First-principles data

formula & space group & system & functional & result \\
\hline
AlB2-type TiB2 & - & biaxial ε_∥ = -2%, (11-20) plane & revPBE & density of states within about 0.2 eV of the Fermi level 0.116 states/eV per atom \\
In2Au2O3S3 & C2 & - & DFT-PBEsol & volume 17.5 Å³ per atom \\
trigonal WTaS4 & P-3m1, trigonal & - & rVV10 & formation energy -1.01 eV per atom \\
CSi9 & R3m & - & GFN1-xTB (tight binding) & volume 19.8 Å³ per atom \\
YInGa2O6 & R3 & - & DFT-PBEsol & volume 11.5 Å³ per atom \\
orthorhombic TiAl & Cmmm, orthorhombic & at the lattice parameters of MoAl & WC & density of states within about 0.2 eV of the Fermi level 1.067 states/eV per atom \\
monoclinic MnCoTe2S2 & Pm, monoclinic & - & PET-OMat-S (machine-learned potential) & volume 17.8 Å³ per atom \\
SnWO5 & Pmn21 & +3% uniaxial strain along [100] & DFT-PBE & longest distance from Sn to its first shell of neighbours 2.132 Å; mean transverse strain -0.962 % \\